[DFT-HSE06] Ti2RhNiSb2 in R3m, (11-20)-oriented surface, film 4.2 angstroms in thickness: magnetic moment per atom = 0.2 μB/atom
[PET-MAD-S 1.6 (machine-learned potential)] Mg4AlSn in P4/mmm: incompressibility = 42 GPa
[DFT-r2SCAN] Y3Sc2GaN6 in Cm, P at the N position (P_N) (next to 2 Ga, 3 Sc and 1 Y), 1 of 18 replaced: unit cell dimension a = 14.99 Å, unit-cell edge length b = 3.349 Å, cell length c = 6.642 Å, avg. dopant–NN distance (6 neighbors) = 2.645 Å, per-atom volume change ΔV/V_0 = 2.546 %
[DFT (LDA)] MnCr2O8 in P-3, 2D sheet, 1-layer slab: magnetic moment per atom = 0.3 μB/atom